First-principles data

amorphous Al2O3 with 7.2 F per nm², with adsorbed MoCl5 (coverage 0.90 per nm², intact) was studied in ωB97M-V//r2SCAN+rVV10 (remark: not checked against measurements; one small patch, and a learned potential made the glass; the surface is metastable, as it has a lower form; at best metastable, as a reacted form is lower in r2SCAN+rVV10), where its binding energy to the surface (negative if bound) equals -1.51 eV. Within r2SCAN+rVV10//rev-vdW-DF2, Zn(C2H5)2 adsorbed on Ru(0001) precovered with 5.9 Cl per nm² (1.02 nm² cell) (remark: the same calculation in rev-vdW-DF2 missed its lab check on clean surfaces; an adsorbed state may be short-lived; only a state on top of the layer, and a chemisorbed one may have been missed) is found to have a ΔE_ads (negative for stable adsorption) of -0.61 eV. Within RPBE-D3//r2SCAN+rVV10, EtSH adsorbed on AlN(0001), with three F for every four top Al atoms (coverage 1.00 per nm², intact) (remark: not checked against measurements; the slab has an unscreened polarization field; a bond of the surface opens) is found to have a binding energy to the surface (negative if bound) of -1.91 eV. Within RPBE//rev-vdW-DF2, CH3CH(CH3)OH* on F-precovered Rh(111), 9.9 F nm⁻² (1.01 nm² cell) (remark: the same calculation in rev-vdW-DF2 missed its lab check on clean surfaces) is found to have a ΔE_ads (negative for stable adsorption) of -0.23 eV and an adsorption energy penalty vs. the clean surface (positive = weaker binding) of -0.29 eV. Within optB88-vdW, RuCp2 adsorbed on bare C54-TiSi2(001) (coverage 0.64 per nm², intact) (remark: not checked against measurements; partly dissociated, with a bond stretched by over 18%; the thin slab distorts; the surface is metastable, as it has a lower form; a bond of the surface opens) is found to have a binding energy to the surface (negative if bound) of -2.70 eV. Al(C2H5)2(C5H7O2) on the Al-terminated NiAl(100) surface (acac: acetylacetonate) was studied in RPBE//rev-vdW-DF2 (remark: the same calculation in rev-vdW-DF2 missed its lab check), where its ΔE_ads (negative for stable adsorption) equals -1.12 eV and its formation energy ΔE_f with respect to solid aluminum and gaseous CH4, H2O and H2 equals 6.60 eV. Within r2SCAN+rVV10//rev-vdW-DF2, HCOOH adsorbed on Ir(111) already carrying 3.9 CO adsorbates per square nanometre (1.03 nm² cell) (remark: the same calculation in rev-vdW-DF2 missed its lab check on clean surfaces) is found to have a ΔE_ads (negative for stable adsorption) of -0.93 eV and an adsorption energy penalty vs. the clean surface (positive = weaker binding) of 0.03 eV. CHCNH2 adsorbed on Al/Cu-terminated η2-CuAl(001) (axes b < c < a) was studied in r2SCAN+rVV10//rev-vdW-DF2 (remark: the same calculation in rev-vdW-DF2 missed its lab check), where its ΔE_ads (negative for stable adsorption) equals -2.66 eV and its reaction energy to form it from the gases CH4, NH3 and H2 equals 2.92 eV.